{"compound": "CuPdSbS3", "space_group": "P212121", "method": "r²SCAN", "absolute value of eQV_zz/h at the antimony nucleus [MHz]": 312, "highest zero-field quadrupole resonance frequency of the Sb nuclei [MHz]": 91.6}